ThSrCl6 (#148) by DFT-PBEsol → formation energy -2.3 eV/atom
TiNbSe (P4/nmm), sheet, 1 layer by rVV10 → formation energy -0.6 eV/atom
Zr2TiGaC (Cmcm) by SevenNet-l3i5 (machine-learned potential) → formation energy -0.7 eV/atom
Bi4Sc2Ag5Li (#12) by DFT-PBEsol → formation energy -0.2 eV/atom
AgAuPdY (#119) by DFT-HSE06 (remark: doubtful: it includes the strain energy of another functional's geometry) → formation energy -0.7 eV/atom
Pd6Ca8Sr (#148) by rev-vdW-DF2 (remark: doubtful: it includes the strain energy of another functional's geometry) → formation energy -0.5 eV/atom
RhCo5Ni2 (Pmmn) by DFT-PBEsol → formation energy 0.0 eV/atom
Zn5MnHf6 (#71) by r2SCAN+rVV10 (remark: doubtful: it includes the strain energy of another functional's geometry) → formation energy -0.2 eV/atom
Ga2Sr3P4 (#15) by r2SCAN+D3(BJ) (remark: doubtful: it includes the strain energy of another functional's geometry) → formation energy -1.1 eV/atom
Pt4S2Se3Te3 (Cm) by N12 (remark: doubtful: it includes the strain energy of another functional's geometry) → formation energy -0.3 eV/atom
TaW3N4 (C2) by DFT-HSE06 → formation energy -0.4 eV/atom
Al4PdIr2La (#166) by DFT-r2SCAN → formation energy -0.9 eV/atom
AlGaAsSb (#8) by PET-MAD-S 1.6 (machine-learned potential) → formation energy 0.0 eV/atom
Al5Ni2Ta (#139) by DFT (LDA) (remark: doubtful: it includes the strain energy of another functional's geometry) → formation energy -0.5 eV/atom
PbTi2SnO6 (Amm2) by DFT-HSE06 (remark: doubtful: it includes the strain energy of another functional's geometry) → formation energy -2.4 eV/atom
Pt2PdCoSe6 (#148) by r2SCAN+rVV10 → formation energy -0.3 eV/atom